DFT results

Compound & System & Theory & Remark & Mean static electronic polarisability [Å^3] \\
\hline
gaseous Se(iPr)2 & name: diisopropylselenium & ωB97M-V without VV10//ωB97X-D3(BJ) & not checked against measurements & 15.9 \\
gaseous GeMe3(OSiMe3) & name: trimethyl(trimethylsiloxy)germane & ωB97M-V without VV10//ωB97X-D3(BJ) & not checked against measurements & 19.6 \\
gaseous AlFCl2 & name: dichlorofluoroaluminium & ωB97M-V without VV10//ωB97X-D3(BJ) & not checked against measurements & 7.28 \\
gaseous MoF4(OH) & name: tetrafluoro(hydroxo)molybdenum & ωB97M-V without VV10//ωB97X-D3(BJ) & not checked against measurements & 7.00 \\
gaseous AlF3(thf) & name: trifluoro(tetrahydrofuran)aluminium & ωB97M-V without VV10//ωB97X-D3(BJ) & not checked against measurements & 10.4 \\
gaseous AuMe & name: methylgold & ωB97M-V without VV10//ωB97X-D3(BJ) & not checked against measurements & 7.50 \\
gaseous TeH(OSiMe3) & name: hydrido(trimethylsiloxo)tellurium & ωB97M-V without VV10//ωB97X-D3(BJ) & not checked against measurements & 15.7 \\
gaseous ZnH(iPr) & name: hydrido(isopropyl)zinc & ωB97M-V without VV10//ωB97X-D3(BJ) & not checked against measurements & 9.80 \\
gaseous Fe(C2H4)(CO)4 & name: tetracarbonyl(ethylene)iron & ωB97M-V without VV10//ωB97X-D3(BJ) & not checked against measurements & 16.6 \\
gaseous MoF2Cl2 & name: dichlorodifluoromolybdenum & ωB97M-V without VV10//ωB97X-D3(BJ) & not checked against measurements & 10.2 \\
gaseous Cu(NH2)(acac) & name: (acetylacetonato)(amido)copper & ωB97M-V without VV10//ωB97X-D3(BJ) & not checked against measurements & 17.5 \\
gaseous RuOBr4 & name: tetrabromooxoruthenium & ωB97M-V without VV10//ωB97X-D3(BJ) & not checked against measurements & 20.1 \\
gaseous ZnMe(NHMe) & name: methyl(methylamido)zinc & ωB97M-V without VV10//ωB97X-D3(BJ) & not checked against measurements & 9.09 \\
gaseous SiFI3 & name: fluorotriiodosilane & ωB97M-V without VV10//ωB97X-D3(BJ) & not checked against measurements & 19.0 \\
gaseous Rh(MeCp)(C2H4) & name: (ethylene)(methylcyclopentadienyl)rhodium & ωB97M-V without VV10//ωB97X-D3(BJ) & not checked against measurements & 18.6 \\
gaseous GaF3(CO) & name: carbonyltrifluorogallium & ωB97M-V without VV10//ωB97X-D3(BJ) & not checked against measurements & 5.56 \\
gaseous Pt(acac) & name: (acetylacetonato)platinum & ωB97M-V without VV10//ωB97X-D3(BJ) & not checked against measurements & 15.8 \\
gaseous NF2 & name: nitrogen difluoride & ωB97M-V without VV10//ωB97X-D3(BJ) & not checked against measurements & 2.20 \\
gaseous IrOI2 & name: diiodooxoiridium & ωB97M-V without VV10//ωB97X-D3(BJ) & not checked against measurements & 17.1 \\
gaseous Cu(NMe2)2 & name: bis(dimethylamido)copper & ωB97M-V without VV10//ωB97X-D3(BJ) & not checked against measurements & 27.0 \\
gaseous HfCpCl & name: chloro(cyclopentadienyl)hafnium & ωB97M-V without VV10//ωB97X-D3(BJ) & not checked against measurements; a ground state's spin is unsure; spin-contaminated & 17.6 \\
gaseous BMe2Cl & name: chlorodimethylborane & ωB97M-V without VV10//ωB97X-D3(BJ) & not checked against measurements & 8.11 \\
gaseous Sb(SiH3) & name: (silyl)antimony & ωB97M-V without VV10//ωB97X-D3(BJ) & not checked against measurements & 11.4 \\
gaseous Hf(NH2) & name: amidohafnium & ωB97M-V without VV10//ωB97X-D3(BJ) & not checked against measurements & 15.1 \\
gaseous Si(NMe2)2(OMe) & name: bis(dimethylamido)(methoxo)silicon & ωB97M-V without VV10//ωB97X-D3(BJ) & not checked against measurements & 17.6 \\
gaseous CoS & name: cobalt monosulfide & ωB97M-V without VV10//ωB97X-D3(BJ) & not checked against measurements & 8.91 \\
gaseous Ti(NH2)4 & name: tetraamidotitanium & ωB97M-V without VV10//ωB97X-D3(BJ) & not checked against measurements & 11.7 \\
gaseous GeH2(NH2) & name: amidodihydridogermanium & ωB97M-V without VV10//ωB97X-D3(BJ) & not checked against measurements & 7.04 \\
gaseous VCl4 & name: vanadium tetrachloride & ωB97M-V without VV10//ωB97X-D3(BJ) & not checked against measurements & 14.3 \\
gaseous MgCl(OMe) & name: chloro(methoxo)magnesium & ωB97M-V without VV10//ωB97X-D3(BJ) & not checked against measurements & 7.79 \\
gaseous Zn(OEt) & name: ethoxozinc & ωB97M-V without VV10//ωB97X-D3(BJ) & not checked against measurements & 9.75 \\
gaseous CF3CH2I & name: 1,1,1-trifluoro-2-iodoethane & ωB97M-V without VV10//ωB97X-D3(BJ) & not checked against measurements & 9.20 \\